Simulation summary

We ran ωB97M-V//PBE0-D3(BJ) on the gas-phase reaction Zr(OtBu)4 + H2O → Zr(OH)(OtBu)3 + tBuOH (remark: not checked against measurements) and found that its free energy change ΔG for the reaction at 298 K, 1 bar is 5 kJ mol⁻¹, its free energy change ΔG for the reaction at 500 K, 1 bar is -3 kJ mol⁻¹ and its free energy change ΔG for the reaction at 700 K, 1 bar is -13 kJ mol⁻¹.